First-principles data

We ran DFT-HSE06 on GeHfO3 in Pm-3m, no. 221 and found that its length of lattice vector a is 4.076 Å, its ρ_calc is 7.337 g/cm^3, its mean nearest-neighbour (NN) spacing is 2.207 Å, its shortest Ge–X distance (X in the first shell) is 2.882 Å and its maximum first-shell Ge–neighbour separation r_max is 2.882 Å.
When KLiWO4 in I-4, no. 82 is calculated with DFT-HSE06, the cell volume per atom is 19 A^3/atom.
We ran DFT-HSE06 on SnHfS3Te in P3m1, no. 156 and found that its density of electronic states g(E) within roughly 0.2 eV on either side of the Fermi level is 0.140 states/eV per atom.
When MoPtGa in Cmmm, no. 65 (on the lattice of MoPtAl) is calculated with DFT-r2SCAN, the density of electronic states g(E) within roughly 0.2 eV on either side of the Fermi level is 0.486 states/eV per atom.
We ran DFT-r2SCAN on WMoRu5Ir in P1, no. 1 and found that its ρ_calc is 14.42 g/cm^3, its mean nearest-neighbour (NN) spacing is 2.676 Å, its length of lattice vector a is 6.984 Å, its lattice parameter b is 6.984 Å and its unit cell dimension c is 6.984 Å.
We ran DD-RSH-CAM on YbBr2 in P-3m1 (remark: 4f levels left out) and found that its theoretical band-gap energy is 6.9 eV.
When TiCo2NiSi4 in Pm, no. 6 is calculated with OFR2 (remark: doubtful: it includes the strain energy of another functional's geometry), the enthalpy of formation is -0.4 eV/atom.
When Heusler LuNi2Sn in Fm-3m is calculated with DFT-r2SCAN, the elastic constant C44 is 52.22 GPa, the ν_VRH is 0.341, the speed of sound (longitudinal, polycrystalline) is 4.269 km/s, the transverse wave speed c_T in a polycrystalline solid is 2.099 km/s and the elastic Debye temperature θ_D is 278.8 K.